DFT results

A 2D slab of MnFeP2S6 was studied in PBEsol, where its work function equals 5.16 eV.

MgB2TiO6 (space group R-3) (+0.8% biaxial strain in the (11-20) plane) was studied in PBE, where its energy relative to the unstrained cell equals 0.873 meV/atom and its mean in-plane stress, positive in tension equals 2.242 GPa.

CdSiSe2 (space group P-6m2) (-2% uniaxial strain along [0001]) was studied in rev-vdW-DF2, where its volume equals 26.1 Å³ per atom.

Within LDA, WReSe4 (space group P-6m2) (at 2 GPa) is found to have a magnetic moment of 0.00 μB per atom.

TaNb5C6 (space group R32) (at 3 GPa) was studied in PBE, where its density of states within about 0.4 eV of the Fermi level equals 0.752 states/eV per atom.

MgZn5O6 (space group Cm) (-2% uniaxial strain along [100]) was studied in HSE06@PBE, where its calculated smallest direct gap equals 2.942 eV.

Na2CdSnSe4 (space group C2/m) (-1.5% biaxial strain in the (010) plane) was studied in LDA, where its volume equals 22.6 Å³ per atom.

Within PET-OMat-S (machine-learned potential), FePt2Co (space group P4/mmm) is found to have a volume of 13.7 Å³ per atom.